{"compound": "tetragonal Hg4S2SeTe", "space_group": "P-4m2, No. 115", "method": "r2SCAN", "density [g/cm^3]": 7.610, "mean distance to the closest neighbouring atom [angstrom]": 2.635, "cell parameter a [angstrom]": 4.371, "lattice parameter c [angstrom]": 12.26, "mean distance between the mercury site and the 4 closest atoms [angstrom]": 2.672}
{"compound": "monoclinic K2BaCd2Se4", "space_group": "C2/m, No. 12", "method": "vdW-DF-cx", "remark": "doubtful: it includes the strain energy of another functional's geometry", "enthalpy of formation [eV/atom]": -1.2}
{"compound": "rhombohedral Mg3Al2O6", "space_group": "R3m, No. 160", "method": "PBEsol", "remark": "without LO-TO splitting", "highest-frequency Γ mode without LO–TO splitting [cm⁻¹]": 738}
{"compound": "TbPtAs", "space_group": "F-43m", "method": "BEEF-vdW", "bulk modulus B [GPa]": 87}
{"compound": "Ca2Pd2Ag", "space_group": "C2/c", "method": "PBEsol", "mean distance between the calcium site and the 15 closest atoms [angstrom]": 3.308}
{"compound": "AgTlVF6", "space_group": "F-43m", "system": "-4.5% biaxial strain in the (111) plane", "method": "PBEsol", "remark": "doubtful: the average over energy may be far from the value at the Fermi level itself, and can even change the other way", "electronic density of states near the Fermi level (within about 0.2 eV) [states/eV per atom]": 0.908}
{"compound": "orthorhombic TaCoSe5", "space_group": "Cmcm, No. 63", "system": "+0.75% uniaxial strain along [100]", "method": "rev-vdW-DF2", "electronic density of states near the Fermi level (within about 0.4 eV) [states/eV per atom]": 0.688}
{"compound": "trigonal CoAu2CuIn2", "space_group": "P3m1, No. 156", "method": "r2SCAN", "magnetization M [μ_B/atom]": 0.3}
{"compound": "cubic Cs2LiLaI6", "space_group": "Fm-3m, No. 225", "method": "HSE06", "calculated bandgap energy [eV]": 4.1}
{"compound": "NpFe2", "space_group": "Fd-3m", "observed": "saturation moment per atom = 0.867 μB (cubic Laves phase (MgCu2 type), magnetization)", "method": "r²SCAN-L", "magnetization M [μ_B/atom]": 0.6}
{"compound": "tetragonal Ti4MnAu3", "space_group": "P4/mmm, No. 123", "system": "on the lattice of Ti4MnCu3", "method": "PBEsol", "electronic density of states near the Fermi level (within about 0.2 eV) [states/eV per atom]": 1.053, "spin polarization ratio near the Fermi energy [%]": 0.18, "maximum local spin moment [μ_B]": 0.057}
{"compound": "rhombohedral Ta5W3", "space_group": "R32, No. 155", "system": "-1% uniaxial strain along [0001]", "method": "r2SCAN", "cell volume per atom [Å³/atom]": 18}